First-principles data

[HSE] Mg2CdH6 (space group #225), lattice parameters set to Mg2FeH6 values: theoretical band gap = 0.00 eV
[GGA-PBEsol] TaNi (space group #51): theoretical band gap = 0.00 eV
[HSE] Zr2FePd (space group P4/mmm), spins parallel: theoretical band gap = 0.00 eV
[MS-PBEl] Cu4Ag3Sn3 (space group #156), (0001) biaxial strain, ε_∥ = -4.5%, ε_⊥ = 0: theoretical band gap = 0.00 eV